Task: estimate the LAK on r2SCAN geometries result for SiGe (F-43m) with Sb on 0.926% of the Si sites (2.2×10²⁰ cm⁻³) (ordered alloy, periodic array of neutral dopants, at the undoped r2SCAN lattice, no spin-orbit coupling) (remark: not checked against measurements).
Answer: doping-induced valence band edge shift (aligned at the host cores) -0.012 eV, band-unfolding weight of the VBM state 100 %, Sb contribution to the valence band maximum 0.7 %, CBM energy of the doped crystal relative to the pristine CBM, after alignment at the host cores -0.023 eV, CBM spectral weight 99 % and antimony character of the conduction band edge 1.9 %

Task: estimate the r2SCAN-D4//ωB97X-D3(BJ) result for the gas-phase dissociation Pt(CO)2(NCMe) → Pt(CO)2 + MeCN (NCMe: acetonitrile) (remark: not checked against measurements).
Answer: dissociation energy at 0 K 0.54 eV

Q: What does a collision-limit estimate on r2SCAN-D4//PBE0-D3(BJ) give for the gas-phase reaction MoO2(OH)2 → MoO2(OH) + OH (remark: not checked against measurements)?
A: The upper-limit estimate of log10(k∞ / s⁻¹) at T = 200 °C is -31.8, the upper-limit estimate of log10(k∞ / s⁻¹) at T = 300 °C is -23.0 and the upper-limit estimate of log10(k∞ / s⁻¹) at T = 400 °C is -16.9.

Task: estimate the scalar-relativistic Hartree-Fock result for a pair of neutral Sn and Bi atoms in vacuum (lowest electronic state found, relative to the separate atoms) (remark: not checked against measurements; lacks spin-orbit coupling, which matters here).
Answer: interaction energy ΔE_int at 2 Å 5.701 eV, interaction energy ΔE_int at 2.2 Å 2.211 eV and interaction energy ΔE_int at 2.4 Å 0.617 eV